Calculated properties

Ti3N [P6_322, hexagonal], V_Ti^{0}, 24-atom host supercell; HSE06; density of states within about 0.4 eV of the Fermi level 0.482 states/eV per atom
Sn2Ge7C3 [Cm, monoclinic], V_Ge^{0} (site 1 of 7), 48-atom host supercell; PBEsol (remark: doubtful: it relaxed to a cell whose proportions differ from the given one's by over 8%); density of states within about 0.4 eV of the Fermi level 0.176 states/eV per atom
Fe3PtPd2 [Cmmm], neutral Pt vacancy, 36-atom cell; optPBE-vdW; density of states within about 0.4 eV of the Fermi level 0.810 states/eV per atom; spin polarisation near the Fermi level -53.02 %; net spin moment of the cell 57.71 μB; largest spin moment on one atom 2.911 μB
Nb2MoCrN4 [Pm, monoclinic]; r2SCAN; density of states within about 0.4 eV of the Fermi level 0.280 states/eV per atom; largest spin moment on one atom 2.387 μB
L21 NbCo2Al, Sc_Nb, 1/8 substitution; r2SCAN; density of states within about 0.4 eV of the Fermi level 0.315 states/eV per atom; spin polarisation near the Fermi level 83.90 %; net spin moment of the cell 14 μB; largest spin moment on one atom 1.137 μB
Mo2PtC [P-3m1, trigonal], S_C, 1/9 substitution; SOGGA; density of states within about 0.4 eV of the Fermi level 0.752 states/eV per atom
Sr2Pd4Sn3As [P-4m2, tetragonal], Sr_i^{0}, 30-atom host supercell; HSE06; density of states within about 0.4 eV of the Fermi level 0.393 states/eV per atom
SrCaIrPtSn4 [Amm2, orthorhombic]; r2SCAN+SOC; density of states within about 0.4 eV of the Fermi level 0.358 states/eV per atom
Sr2Au4CuSi3 [P-4m2, tetragonal]; PBEsol (remark: doubtful: it relaxed to a cell whose proportions differ from the given one's by over 8%); density of states within about 0.4 eV of the Fermi level 0.351 states/eV per atom
La5Si3O [Fmmm, orthorhombic], V_La^{0} (17-fold site), 36-atom host supercell; HSE06; density of states within about 0.4 eV of the Fermi level 0.490 states/eV per atom
RuIr2NiAl4 [P4mm, tetragonal], Ru_Ir^{0} (14-fold site), 32-atom host supercell; PBEsol; density of states within about 0.4 eV of the Fermi level 0.270 states/eV per atom
MnFe2Si [Fm-3m, cubic], Bi_Si, 1/8 substitution; LDA; density of states within about 0.4 eV of the Fermi level 0.916 states/eV per atom; spin polarisation near the Fermi level 69.45 %; net spin moment of the cell 25 μB; largest spin moment on one atom 2.480 μB